Computed values

compound & symmetry & case & method & remark & result \\
\hline
TiW6 & Fmmm & -1.2% biaxial strain in the (001) plane & PET-OMAD-S (machine-learned potential) & - & ΔE vs. the undeformed cell 5.972 meV per atom; average in-plane stress (σ$_{xx}$ + σ$_{yy}$)/2 (tensile > 0) -5.187 GPa \\
Ga4AlP2As3 & R3m & +1% biaxial strain in the (0001) plane & GFN1-xTB (tight binding) & - & ΔE vs. the undeformed cell 1.846 meV per atom; average in-plane stress (σ$_{xx}$ + σ$_{yy}$)/2 (tensile > 0) 1.253 GPa \\
Y2NP & R-3m & +1.6% uniaxial strain along [1-100], other dimensions held & PET-OMAD-S (machine-learned potential) & - & ΔE vs. the undeformed cell 2.727 meV per atom; uniaxial tensile stress (negative in compression) 3.023 GPa \\
ordered In$_{0.5}$GaAl$_{0.5}$O$_3$ & Cm & +3% uniaxial strain along [010], other dimensions held & DFT-LDA & doubtful: it includes the strain energy of another functional's geometry & ΔE vs. the undeformed cell 15.64 meV per atom \\
titanium vanadium oxide TiV$_3$O$_6$ & R3 & -0.5% biaxial strain in the (0001) plane & MACE-MPA-0 (machine-learned potential) & - & ΔE vs. the undeformed cell 0.485 meV per atom; average in-plane stress (σ$_{xx}$ + σ$_{yy}$)/2 (tensile > 0) -1.437 GPa \\
yttrium scandium indium nitride YSc$_2$In$_2$N$_5$ & R$\bar{3}$m & +2% uniaxial strain along [1-100] & MACE-MPA-0+D3(BJ) (machine-learned potential) & - & ΔE vs. the undeformed cell 4.379 meV per atom; uniaxial tensile stress (negative in compression) 5.573 GPa \\
wurtzite AlN & P63mc & +1% biaxial strain in the (0001) plane, other dimensions held & PET-MAD-S 1.6 (machine-learned potential) & - & ΔE vs. the undeformed cell 3.139 meV per atom; average in-plane stress (σ$_{xx}$ + σ$_{yy}$)/2 (tensile > 0) 4.724 GPa \\
GeSiO4 & Cmmm & +3% biaxial strain in the (001) plane & rigid-ion Morse (force field) & - & ΔE vs. the undeformed cell 20.48 meV per atom; average in-plane stress (σ$_{xx}$ + σ$_{yy}$)/2 (tensile > 0) 11.33 GPa \\
GeSi$_2$N$_4$ & Pm & -1% uniaxial strain along [001] & PET-OMAD-S+D3(BJ) (machine-learned potential) & - & ΔE vs. the undeformed cell 0.897 meV per atom; uniaxial tensile stress (negative in compression) -2.540 GPa \\
cubic strontium titanium oxide & - & -0.8% uniaxial strain along [111] & PBE+U & - & ΔE vs. the undeformed cell 0.738 meV per atom; uniaxial tensile stress (negative in compression) -2.372 GPa \\
h-BN & P63/mmc & +1% biaxial strain in the (0001) plane & optB88-vdW & - & ΔE vs. the undeformed cell 5.917 meV per atom; average in-plane stress (σ$_{xx}$ + σ$_{yy}$)/2 (tensile > 0) 10.03 GPa \\
Ta-W-Ru compound Ta$_3$W$_2$Ru$_5$ & P2/m & +2% biaxial strain in the (001) plane, other dimensions held & MACE-MPA-0 (machine-learned potential) & - & ΔE vs. the undeformed cell 23.06 meV per atom; average in-plane stress (σ$_{xx}$ + σ$_{yy}$)/2 (tensile > 0) 11.20 GPa \\